Computed values

Q: What does r2SCAN molecular dynamics give for the recoil ejection of HfCl from the surface of monoclinic HfO2 (-111) slab, initially bare and then modified by exchanging O for 2 Cl (3.1 per nm²) (E_kick = 25.31 eV away from the surface along its normal, on HfCl as a whole incl. bridging ligands, single run, 4 Hf-O, 1 Hf-Cl and 1 Cl-Hf anchoring bonds, Hf 2.33 Å below the topmost atom, 1.31 nm² cell, 0 K)?
A: The HfClO2 exit angle relative to the normal as it clears the surface is 39 degrees, the in-plane centre-of-mass kinetic energy of the HfClO2 group as it comes free is 1.05 eV, the E_kin (rot. + vib.) of the outgoing HfClO2 as it escapes the surface is 2.27 eV, the slab kinetic energy as HfClO2 clears the surface is 4.19 eV and the maximum atomic displacement in the slab as the HfClO2 clears the surface is 0.50 Å.

Q: What does r2SCAN molecular dynamics give for the recoil ejection of TiF from the surface of fluorinated anatase TiO2(101), with 5.2 terminal F and 5.2 bridging F per nm² (kick along the outward normal to the group TiF as a whole with ligands that it shared with its neighbours, which has 5 Ti-O and 1 F-Ti bonds to the surface and whose Ti lies 2.80 Å below the highest atom, 1.16 nm² cell at 0 K, one trajectory after a recoil of 24.8 eV)?
A: The TiF3 exit angle relative to the normal as it clears the surface is 30 degrees, the in-plane centre-of-mass kinetic energy of the TiF3 group as it comes free is 1.05 eV, the E_kin (rot. + vib.) of the outgoing TiF3 as it escapes the surface is 2.48 eV, the slab kinetic energy as TiF3 clears the surface is 4.49 eV and the maximum atomic displacement in the slab as the TiF3 clears the surface is 1.20 Å.